First-principles data

We ran ωB97M-V//ωB97X-D3(BJ) on gaseous RuH(iPr-amd)(CO)2 (name: dicarbonyl(N,N'-diisopropylacetamidinato)hydridoruthenium) and found that its energy change of the cation on relaxation from the neutral geometry is -0.25 eV and its E(anion, optimized) − E(anion, neutral geometry) is -0.16 eV.
We ran ωB97M-V//ωB97X-D3(BJ) on gaseous Sn(OH)(iPr-amd) (name: (N,N'-diisopropylacetamidinato)(hydroxo)tin) and found that its energy change of the cation on relaxation from the neutral geometry is -0.44 eV.
When gaseous LaEt2(NH2) (name: amidodiethyllanthanum) is calculated with ωB97M-V//ωB97X-D3(BJ), the energy change of the cation on relaxation from the neutral geometry is -0.99 eV.
We ran ωB97M-V//ωB97X-D3(BJ) on gaseous La(OAc)3 (name: tris(acetato)lanthanum) and found that its E(cation, rearranged minimum) − E(cation, neutral geometry) is -1.05 eV.